First-principles data

compound; space group; method; remark; result; observed
P4/nmm TaMoN(001) on Fm-3m MgO(100); -; r2SCAN+rVV10; -; "shortest interfacial contact distance 2.10 angstrom; interface dipole (ID) 1.42 eV"; -
I4/mmm Ca2ZnN2(001)/F-43m ZnTe(110) junction; -; r2SCAN+rVV10 with HSE06 band edges; -; "valence band offset ΔEv (positive if lower in ZnTe) 0.752 eV; conduction band offset ΔEc (positive if lower in ZnTe) 0.317 eV"; -
V(110)/Sr-terminated SrZrO3(101) stack; -; r2SCAN+rVV10; this method failed a lab check: a work of adhesion's change between two substrates; "separation work 1.48 J/m^2; work of adhesion Wad (at most 2γ_metal) 1.48 J/m^2; angle of contact 120 degrees"; -
Fm-3m Li2Se(110)/F-43m SiC(110) junction; -; r2SCAN+rVV10 with HSE06 band edges; -; "valence band offset ΔEv (positive if lower in SiC) -0.687 eV; conduction band offset ΔEc (positive if lower in SiC) 0.766 eV"; -
In on Ge(111); -; r2SCAN with HSE06 band edges; -; "n-type Schottky barrier 0.715 eV; p-type Schottky barrier -0.0625 eV"; In on Ge: Schottky barrier for electrons = 0.64 eV (300 K, n-type)
BiGaGe7O18; P-421m; HSE06; -; "assured electron DOS mass mde calculated with the HSE06 hybrid functional 0.63 mₑ; smallest vertical energy difference, up to 5 eV, between the electron band and the next band near the conduction band edge in HSE06 2.19 eV"; -
In2AsP(110) contacted by Ir; -; r2SCAN with HSE06 band edges; "this method failed a lab check: a barrier's change between two contacts on one III–V crystal; this method failed a lab check: a barrier's change between two nitrides or other such compounds on Si or Ge"; "n-type Schottky barrier -0.272 eV; p-type Schottky barrier 1.02 eV"; -
palmierite-type Ba3Nb2O8; R-3m; r2SCAN; -; ΔHf -3.16 eV per atom; -
P63mc ZnO(0001)A/Fm-3m ZrO2(111) interface, fit 2; -; r2SCAN+rVV10; -; "ideal work of separation (W_sep) 1.73 J/m^2; shortest interfacial contact distance 1.92 angstrom"; -
Cmcm YGe(010)/Pnnm CaBr2(010) interface; -; r2SCAN+rVV10; -; "shortest interfacial contact distance 2.82 angstrom; interface dipole (ID) -0.210 eV"; -
Fm-3m Pt(100) on Pm-3m CsPbCl3(100); -; r2SCAN+rVV10; this method failed a lab check: work of separation; ideal work of separation (W_sep) 0.889 J/m^2; -
Fm-3m BaF2(110) on I41/amd LuPO4(100); -; r2SCAN+rVV10 with HSE06 band edges; -; "valence band offset ΔEv (positive if lower in LuPO4) -1.49 eV; conduction band offset ΔEc (positive if lower in LuPO4) -0.949 eV"; -